DFT results

crystal  symmetry  functional  remark  E_form [eV atom⁻¹]
SnPb2Se3  Cmmm  LDA  doubtful: it includes the strain energy of another functional's geometry  -0.48
GaAlY6C2  Fm-3m  PET-MAD-S 1.6 (machine-learned potential)  -  -0.61
WHfN2  P-3m1  LDA  doubtful: it includes the strain energy of another functional's geometry  -1.20
Nb2TaSbO10  P4mm  MACE-MPA-0 (machine-learned potential)  -  -2.34
CaPbO2  Pmma  revPBE  -  -1.87
SnTi2Sr3O9  P4/mmm  PBEsol  -  -2.95
AlCuNi  Imm2  PET-OMat-S (machine-learned potential)  -  -0.35
Co13Mn4Pr2  R3m  PBE  -  0.02
MoTiSi2  Pmm2  RPBE  doubtful: it includes the strain energy of another functional's geometry  -0.34
SnReS4  P-6m2  LDA  doubtful: it includes the strain energy of another functional's geometry  -0.30
CdAu2Pt4Li  Pmmm  PBEsol  doubtful: it includes the strain energy of another functional's geometry  -0.15
In2AlGa3N6  P31m  PET-OMat-S+D3(BJ) (machine-learned potential)  -  -0.55
AlGaCu2O4  P-3m1  PBEsol  doubtful: it includes the strain energy of another functional's geometry  -1.73
In2GeSnO7  Cm  PBEsol  -  -1.65
TiNiAl2  Pmc21  PET-OMat-S (machine-learned potential)  -  -0.35
Be4SnSSe4  Imm2  PBE+SOC  doubtful: it includes the strain energy of another functional's geometry  -0.61